Calculated properties

crystal & case & method & remark & indium-115 quadrupolar coupling C_Q [MHz] \\
\hline
underdense amorphous InGaZnO4 of density 4.75 g/cm³ & In atom (bonded to 5 O; to 6 O without the defect; 2.46 Å from the defect) at interstitial H (charge +1; as a hydroxyl; nearest metals Zn at 2.4 Å, In at 2.5 Å, Zn at 2.8 Å, Zn at 2.9 Å and Ga at 3.2 Å) & LAK on r²SCAN geometries & such values missed their lab check, which had only other elements; a learned potential made the glass; includes a lasting rearrangement of the glass & 155 \\